DFT results

| Crystal | Symmetry | Case | Functional | Calculated bandgap energy [eV] |
|---|---|---|---|---|
| calcium tin hafnium oxide CaSnHf2O6 | P4/mmm | - | WC | 2.80 |
| MAX-phase Ti2GaC | - | +1.8% [0001]/[11-20] shear strain | GGA-PBEsol | 0.00 |